First-principles data

Compound  System  Method  Remark  Core-level In 3d binding-energy shift (relative to its element's mean in the defect-free film) [eV]
a-InGaZnO4  In atom (with a share of the trapped electrons; neighbours O at 2.19, 2.21, 2.27 and 2.40 Å; nearest metal Zn at 3.09 Å; 2.66 Å from the defect) at interstitial H (charge -1; as a hydroxyl; nearest metals Ga at 2.3 Å, Ga at 2.4 Å, Zn at 2.4 Å, In at 2.6 Å and Zn at 2.7 Å)  LAK ΔSCF on r2SCAN geometries  not checked against measurements; a learned potential made the glass; it may ionize in a larger cell; metals trap two of the electrons, and in HSE06 such forms are almost never as stable as charge +1; includes a lasting rearrangement of the glass; without the cell's charged background, about 0.2 eV higher per unit of positive charge  -0.68